Simulation summary

- a-InGaZnO4 at a low density of 5.53 g/cm³, O atom (bonded to 3 Ga; 2.73 Å from the defect) at an O vacancy holding one H (charge +1; as H on metal; the missing O was bonded to 1 In and 2 Ga; nearest metals Ga at 1.7 Å, In at 2.2 Å, Ga at 2.5 Å, Zn at 3.0 Å and Ga at 3.5 Å): r2SCAN (remark: such values missed their lab check; a learned potential made the glass) nuclear quadrupole coupling constant C_Q of ¹⁷O 4.95 MHz, EFG asymmetry parameter η 0.14